DFT results

formula & space group & method & compression modulus [GPa] & observed \\
\hline
rhombohedral Ag$_3$Bi$_2$K$_3$ & R-3m & r²SCAN+rVV10 & 22 & - \\
rhombohedral MoO$_6$V$_3$ & R32 & DFT (r2SCAN) & 217 & - \\
Sc2Pt6B & R-3m & DFT (r2SCAN) & 213 & - \\
trigonal N$_2$SrZn$_2$ & P-3m1 & DFT (r2SCAN) & 122 & - \\
tetragonal CaHSbZn & P4/nmm & r²SCAN+rVV10 & 48 & - \\
tetragonal OSZn$_2$ & I-42d & DFT (r2SCAN) & 108 & - \\
rock-salt TiC & Fm-3m & DFT-PBEsol & 268 & bulk modulus 242 GPa (NaCl structure, from elastic constants) \\
Ca2MoO5 & C2 & DFT (r2SCAN) & 80 & - \\
cubic H$_6$NaNiSr & F-43m & DFT (r2SCAN) & 41 & - \\
hexagonal Mn$_2$O$_8$V$_3$ & P6$_3$ & r²SCAN+U & 141 & - \\
Sb2O5 & C2/c & DFT (r2SCAN) & 151 & - \\
Cr23C6-type B$_6$Co$_{21}$Mo$_2$ & - & DFT (r2SCAN) & 244 & - \\
rhombohedral N$_4$ScTi$_3$ & R-3m & DFT (r2SCAN) & 274 & - \\
trigonal Se$_4$TeZn$_5$ & P3m1 & r²SCAN+rVV10 & 63 & - \\
suzukiite (BaO$_7$Si$_2$V) & - & r²SCAN+U & 101 & - \\
Bi2Sn2Te5 & P-3m1 & r²SCAN+rVV10 & 34 & - \\
orthorhombic perovskite InO$_3$Pr & - & r²SCAN+rVV10 & 168 & - \\
monoclinic Cu$_2$HgS$_3$SeSi & Cm & DFT (r2SCAN) & 76 & - \\
SrGe3 & I4/mmm & DFT (r2SCAN) & 50 & - \\
monoclinic Al$_4$O$_{15}$Sr$_6$Y$_2$ & P2/c & DFT (r2SCAN) & 104 & - \\
tetragonal H$_4$HfNb$_2$ & I4$_1$/a & DFT-PBEsol & 172 & - \\
monoclinic Fe$_2$Ni$_3$ & C2/m & DFT (r2SCAN) & 199 & - \\
triclinic Ni$_9$O$_{10}$Zn & P-1 & r²SCAN+U & 211 & - \\
orthorhombic Cu$_4$Na$_3$S$_4$ & Pbam & DFT (r2SCAN) & 45 & - \\